Task: estimate the r²SCAN result for Mo$_{2}$WTa (#10) (biaxial ε$_{∥}$ = -2%, (001) plane).
Answer: DOS within ~0.2 eV of E$_{F}$ 0.397 states/eV per atom, average Fermi velocity 7.731 10⁵ m/s, strain energy 18.70 meV/atom and mean in-plane stress σ$_{∥}$ (positive = tensile) -9.146 GPa

Task: estimate the r²SCAN result for InAuCs$_{2}$Br$_{6}$ (#225) (at a pressure of 1.5 GPa).
Answer: DOS within ~0.2 eV of E$_{F}$ 0.123 states/eV per atom

Task: estimate the SCAN result for ZnGeNAs (#156) (at a pressure of 7.5 GPa).
Answer: DOS within ~0.2 eV of E$_{F}$ 0.474 states/eV per atom

Q: What does LAK give for HgRu$_{2}$Si (#123) (uniaxially strained by -1.2% along [110])?
A: The DOS within ~0.2 eV of E$_{F}$ is 0.954 states/eV per atom and the average Fermi velocity is 3.445 10⁵ m/s.